Simulation summary

1. Al₇Ag₂ (space group P3̄1m): phonons alone in r2SCAN, at 300 K mean free path of electrons at 300 K in r2SCAN, with any correction for spin-orbit coupling 13.8 nm, phonon-limited resistivity at 300 K in r2SCAN, with any correction for spin-orbit coupling 6.66 μΩ cm
2. MgPt2Be2 (space group P42/mnm), (310) surface: DFT-PBEsol work function 4.44 eV
3. (101̄0)-oriented WO₃ surface (space group P6): DFT-r2SCAN surface energy 1.07 J/m²
4. Ba₂MgB₂O₆ (space group R3̄m): r2SCAN0 computed band gap 7.90 eV
5. Ba3Y4O9 (space group P6322): DFT-r2SCAN energy of formation -3.44 eV per atom
6. TaCu₂AgSe₄ (space group P4̄2m), temperature: 300: DFT-r2SCAN lattice thermal conductivity in its best direction at 300 K by the Boltzmann equation in r2SCAN 4.25 W/(m K), mean lattice thermal conductivity with one isotope of each element at 300 K by the Boltzmann equation in r2SCAN 3.80 W/(m K), share of the heat-carrying phonons' scattering that is by four-phonon collisions at 300 K by the Boltzmann equation in r2SCAN 18.4 %, free path beyond which half of the heat is carried at 300 K by the Boltzmann equation in r2SCAN 99.9 nm, lattice thermal conductivity along a at 300 K by the Boltzmann equation in r2SCAN 4.25 W/(m K), lattice thermal conductivity along b at 300 K by the Boltzmann equation in r2SCAN 4.25 W/(m K)
7. (101)-oriented beta-Bi₂O₃ surface: r2SCAN+rVV10 ionization potential 4.98 eV
8. Al₂CTe (space group I4̄2d), temperature: 300: DFT-r2SCAN lattice thermal conductivity along c at 300 K by the Boltzmann equation in r2SCAN 22.69 W/(m K), rise in the lattice thermal conductivity in r2SCAN at 300 K with one isotope of each element 6.2 %
9. W₇Sc₈Gd₈TeO₄₈ (space group P1): Meep, on r2SCAN with the gap of HSE06 wire-grid extinction ratio at 193 nm 44.9 dB, wire-grid transmittance at 193 nm 28 %
10. AlK₂OHF₅ (space group P2): the Bethe-Salpeter equation for an X-ray absorption spectrum (on r2SCAN's bands) cross-section at the first peak of the O K edge by the Bethe-Salpeter equation 6.10 Mb
11. Ru2Al4Si (space group Pnma): DFT-HSE06 computed band gap 0.00 eV
12. Mo₂Ca₂C₃ (space group C2/m), spin-orbit: if heavy: linear response in r2SCAN electron-phonon coupling λ in r2SCAN, with any correction for spin-orbit coupling 0.42
13. IrRu₇O₁₆ (space group Immm): DFT-r2SCAN energy of formation -1.17 eV per atom
14. (210)-oriented fluorite-type Al₂Cu surface: DFT-r2SCAN surface energy 1.58 J/m²
15. Cu₂Si (space group P6₃/mmc): DFT-r2SCAN spin polarisation of the current, negative for the minority spin 0.00 %, lowest plasma frequency of any direction 6.08 eV, highest plasma frequency of any direction 7.06 eV, resistivity times mean free path 10.5 10⁻¹⁶ Ω m², resistivity times mean free path, along the best axis 8.6 10⁻¹⁶ Ω m², resistivity times mean free path, along the worst axis 11.8 10⁻¹⁶ Ω m²
16. ordered HgSb₀.₅As₀.₅ (space group Pca2₁): r2SCAN+rVV10 energy of formation 0.05 eV per atom
17. (331)-oriented Al₂IrOs surface (space group Fm3̄m): DFT-r2SCAN work function 4.95 eV
18. Tm₆Ca₂CP₆ (space group Fm3̄m): DFT-r2SCAN density 6.16 g/cm³, energy above competing phases 192 meV/atom, states at Fermi level 0.14 per eV per atom
19. ordered Cd₀.₇₅Zn₀.₂₅Se (space group P4̄3m): DFT-r2SCAN bulk modulus 55 GPa
20. IrTaGe (space group F4̄3m): Meep, on r2SCAN with the gap of HSE06 wire-grid extinction ratio at 365 nm 55.4 dB, wire-grid transmittance at 365 nm 46 %
21. Ga₃BN₄ (space group Cm): DFT-HSE06 volume 9.9 Å³ per atom
22. Y₃CaO₂N₂ (space group I4/mmm): DFT-r2SCAN shear modulus 111 GPa, Young's modulus 269 GPa
23. ZnBaSb₂ (space group I4/mmm): r2SCAN+rVV10 bulk modulus 44 GPa
24. NOF (space group P2₁2₁2₁): r2SCAN+rVV10 density 2.03 g/cm³, energy above competing phases -18 meV/atom, cohesive energy 3.35 eV/atom [expt.: NOF (solid): density = 1.719 g/cm³]